{"compound": "α-cristobalite SiO2(101) surface with 4.9 single silanol groups/nm²", "system": "reaction OH* + phenol → OPh* + H2O (surface group's replacement), 1.63 nm² cell", "method": "transition-state theory on RPBE//r2SCAN+rVV10", "remark": "not checked against measurements", "log10 of the reaction rate per free site (s⁻¹) from the gas phase at 1 Torr and 100 °C": -22.2, "log10 of the reaction rate per free site (s⁻¹) from the gas phase at 1 Torr and 200 °C": -17.5, "log10 of the reaction rate per free site (s⁻¹) from the gas phase at 1 Torr and 300 °C": -14.4, "log10 of the reaction rate per free site (s⁻¹) from the gas phase at 1 Torr and 400 °C": -12.3, "log10 of the first-order rate constant in s⁻¹ for barrier crossing from the adsorbed state at 100 °C": -11.9, "log10 of the first-order rate constant in s⁻¹ for barrier crossing from the adsorbed state at 200 °C": -6.8}